Simulation summary

At the HSE06+D3 level, AgH4WNO4 in I-4 shows a calculated lowest direct band-gap energy E_dir of 4.825 eV and a 50th-percentile optical transition energy of 10.52 eV. According to MVS, Ta2MoSe4Te2 in P3m1 has a DOS within ~0.2 eV of EF of 0.605 states/eV per atom. At the PET-OMat-S (machine-learned potential) level, SrIrNiBiSb in P4/nmm shows an incompressibility of 80 GPa. According to GGA-PBEsol, tenorite (cupric oxide) (remark: doubtful: it relaxed to a cell whose proportions differ from the given one's by over 8%) has a formation energy per atom of -0.65 eV/atom. In the lab, CuO (C2/c) shows a formation enthalpy of -157.3 kJ/mol, or -0.8152 eV/atom (monoclinic). At the GGA-PBEsol level, Nb3Sb in Pm-3n (-2% axial strain in the [001] direction) shows a calculated bandgap energy of 0.00 eV. As measured, unstrained Nb3Sb (A15, Pm-3n) has a band gap of 0 eV (a metal, no gap). According to MACE-MPA-0 (machine-learned potential), AuCoS2 in P63/mmc has an incompressibility of 92 GPa. According to MS2, Pd9InSn2 in P4/mmm has a DOS within ~0.4 eV of EF of 0.623 states/eV per atom. At the DD-r²SCANH level, zirconia (ZrO2) in Pbcn shows a calculated bandgap energy of 6.63 eV. Experiment gives ZrO2 (phase not stated) a band gap of 5.6 eV (nominal reported gap).